{"compound": "V_O defect in amorphous In-Ga-Zn oxide, In/Ga/Zn = 2/1/1", "method": "HSE06 (relaxed in HSE06)", "remark": "a learned potential made the glass; not checked against measurements", "standard deviation across samples of the long-range diffusion barrier starting from the lowest-energy site, charge +2 [eV]": 0.18}